r2SCAN+U gives phosphosiderite (FePO4·2H2O) a NN H–O separation of 0.98 angstrom, a NN P–O separation of 1.54 angstrom and a NN Fe–O separation of 1.97 angstrom.
r2SCAN+rVV10 gives CsHg5Br11 (#12) a NN Hg–Br separation of 2.46 angstrom and a NN Cs–Br separation of 3.46 angstrom.
r2SCAN gives LaMgPd2In4 (#38) a NN Pd–In separation of 2.73 angstrom, a NN Mg–Pd separation of 2.77 angstrom and a NN La–Pd separation of 2.87 angstrom.
r2SCAN+rVV10 gives Rb3Sr2PaS6 (#12) a NN Pa–S separation of 2.68 angstrom, a NN Sr–S separation of 2.99 angstrom and a NN Rb–S separation of 3.27 angstrom.
r2SCAN predicts that TaPdPt4 (#12) has a NN Ta–Pt separation of 2.73 angstrom, a shortest Pt–Pt distance of 2.76 angstrom and a NN Pd–Pt separation of 2.77 angstrom.
r2SCAN+rVV10 predicts that Ba2TmPaS6 (#14) has a NN Pa–S separation of 2.62 angstrom, a NN Tm–S separation of 2.65 angstrom and a NN Ba–S separation of 3.15 angstrom.
r2SCAN+rVV10 gives AgZrBr6 (C2/m) a NN Zr–Br separation of 2.57 angstrom and a NN Ag–Br separation of 2.63 angstrom.
r2SCAN+U predicts that FeTiF6 (#71) has a NN Ti–F separation of 1.87 angstrom and a NN Fe–F separation of 2.04 angstrom.
r2SCAN predicts that CrCo2Ir (#40) has a shortest Co–Co distance of 2.50 angstrom and a NN Cr–Ir separation of 2.54 angstrom.
r2SCAN+rVV10 predicts that Ca2IrSb2 (#12) has a NN Ir–Sb separation of 2.62 angstrom, a NN Ca–Ir separation of 3.10 angstrom and a NN Ca–Sb separation of 3.20 angstrom.
r2SCAN gives Ti2Mn2CoIrSi2 (#115) a NN Ti–Co separation of 2.47 angstrom, a NN Ti–Mn separation of 2.47 angstrom, a NN Mn–Si separation of 2.49 angstrom and a NN Ir–Si separation of 2.52 angstrom.
r2SCAN+U predicts that Co2InSnO6 (#146) has a NN Co–O separation of 1.94 angstrom, a NN Sn–O separation of 2.04 angstrom and a NN In–O separation of 2.11 angstrom.
r2SCAN gives Ti6Sn2Si (#189) a NN Ti–Si separation of 2.49 angstrom and a NN Ti–Sn separation of 2.79 angstrom.
r2SCAN gives KCd4V3O12 (#9) a NN V–O separation of 1.68 angstrom, a NN Cd–O separation of 2.21 angstrom and a NN K–O separation of 2.66 angstrom.
r2SCAN gives Sc6Ru5Ga (Immm) a NN Sc–Ru separation of 2.74 angstrom and a NN Sc–Ga separation of 2.84 angstrom.
r2SCAN predicts that YRh2Ga (Fm-3m) has a NN Rh–Ga separation of 2.78 angstrom and a NN Y–Rh separation of 2.78 angstrom.
r2SCAN+rVV10 predicts that Cs6GaAs3 (P21/m) has a NN Ga–As separation of 2.42 angstrom, a NN Cs–As separation of 3.60 angstrom and a shortest Cs–Cs distance of 3.61 angstrom.
r2SCAN gives Pd2Pt3Cu (#164) a NN Pt–Cu separation of 2.63 angstrom, a shortest Pd–Pd distance of 2.74 angstrom and a shortest Pt–Pt distance of 2.74 angstrom.
r2SCAN predicts that Ac3CuGa2O9 (P-3m1) has a NN Ga–O separation of 1.96 angstrom, a NN Cu–O separation of 1.98 angstrom and a NN Ac–O separation of 2.75 angstrom.
r2SCAN+rVV10 predicts that CdB12H12 (#9) has a NN B–H separation of 1.18 angstrom and a NN Cd–H separation of 2.02 angstrom.
r2SCAN+rVV10 predicts that TaV2S6 (#2) has a NN V–S separation of 2.24 angstrom and a NN Ta–S separation of 2.34 angstrom.
r2SCAN gives Ba2Ge3 (#63) a shortest Ge–Ge distance of 2.52 angstrom and a NN Ba–Ge separation of 3.40 angstrom.
r2SCAN+U predicts that Rb3PuF7 (Cm) has a NN Pu–F separation of 2.22 angstrom and a NN Rb–F separation of 2.75 angstrom.
r2SCAN gives FeIr (#141) a NN Fe–Ir separation of 2.60 angstrom.
r2SCAN+rVV10 gives ZnInGaTe2S2 (#5) a NN Ga–S separation of 2.31 angstrom, a NN Zn–S separation of 2.36 angstrom, a NN In–S separation of 2.52 angstrom and a NN Ga–Te separation of 2.59 angstrom.
r2SCAN predicts that MoNi9Si2 (#123) has a NN Ni–Si separation of 2.43 angstrom, a shortest Ni–Ni distance of 2.46 angstrom and a NN Mo–Ni separation of 2.49 angstrom.
r2SCAN gives Ni3Pd4Cu2 (#12) a NN Ni–Cu separation of 2.52 angstrom, a NN Ni–Pd separation of 2.55 angstrom and a NN Pd–Cu separation of 2.57 angstrom.
r2SCAN gives Li3Al3(PO4)3(OH)2F (#1) a NN H–O separation of 0.97 angstrom, a NN P–O separation of 1.52 angstrom, a NN Al–O separation of 1.83 angstrom, a NN Al–F separation of 1.89 angstrom, a NN Li–F separation of 1.94 angstrom and a NN Li–O separation of 1.96 angstrom.
r2SCAN predicts that ordered Hf0.5Zr0.5 (#12) has a shortest Zr–Zr distance of 3.13 angstrom and a shortest Hf–Hf distance of 3.14 angstrom.
r2SCAN predicts that La2Zn2Sn (#127) has a shortest Zn–Zn distance of 2.51 angstrom, a NN Zn–Sn separation of 2.92 angstrom and a NN La–Zn separation of 3.19 angstrom.
r2SCAN gives ScMgRh2 (P4/mmm) a NN Mg–Rh separation of 2.72 angstrom and a NN Sc–Rh separation of 2.72 angstrom.
r2SCAN gives LaAgZn2 (F-43m) a NN Ag–Zn separation of 3.01 angstrom, a NN La–Ag separation of 3.01 angstrom and a NN La–Zn separation of 3.01 angstrom.